Computed values

RbBr, (001) film, about 10 Å thick
functional: HSE06
VBM depth below vacuum: 6.69 eV

Zn2HgTe3 (space group P3m1)
functional: Stillinger-Weber (force field)
elastic constant C44: 15.03 GPa

zircon-type LuPO4 (space group I41/amd), (110) surface, 9.6 Å film
functional: PBEsol
VBM depth below vacuum: 7.57 eV

SnMoSe4 (space group P-6m2)
functional: rev-vdW-DF2
cell parameter a: 3.533 Å
length of lattice vector c: 12.72 Å

InPS4 (space group I-4), point defect S_i^{×}, supercell of 30 atoms
functional: PBE
largest host-atom relaxation distance: 0.709 Å

K2PtBr4 (potassium bromoplatinite) (space group P4/mmm), point defect Se_Br, ε_biaxial = +2.4%, strain plane (001) in the ordered-cell basis, Se doping level 12.5%
functional: HSE06
calculated gap between the highest occupied and lowest unoccupied levels: 1.351 eV
total magnetization of the cell: 1 Bohr magnetons
maximum local spin moment: 0.411 Bohr magnetons

NbSe2 (niobium(IV) selenide) (space group P63/mmc)
functional: revTPSS
remark: doubtful
electronic DOS in a window of about ±0.4 eV centered on the Fermi energy: 0.690 states/eV per atom

ordered SnS1.25Se0.75 (space group Pm), isolated sheet, 1-layer
functional: LAK
remark: doubtful
VBM depth below vacuum: 6.50 eV

ilmenite-type zinc metagermanate(11-20) surface (space group R-3), 10.0 Å slab
functional: r²SCAN
VBM depth below vacuum: 7.62 eV

ordered BiSbS1.5Te1.5 (space group C2/m), isolated sheet, 1-layer
functional: HSE06@PBE
calculated smallest valence-to-conduction band gap at the same k-point: 1.679 eV

Ta2TiGe2Si4 (space group C2), point defect Ti_Si^{×} (next to 5 Si, 2 Ta and 3 Ti), supercell of 27 atoms
functional: SCAN
electronic DOS in a window of about ±0.4 eV centered on the Fermi energy: 0.335 states/eV per atom

ordered In0.5Ga0.25Al0.25Sb (space group Cm)
functional: PBE
bulk modulus K: 41 GPa